Mg$_{2}$Sc$_{2}$O$_{5}$ in P6$_{3}$/mmc; rigid-ion Morse (force field); G$_{H}$ 45.41 GPa; E$_{VRH}$ 124.0 GPa; C$_{11}$ 245.2 GPa; C$_{12}$ 189.2 GPa; C$_{13}$ 72.35 GPa; C$_{33}$ 245.9 GPa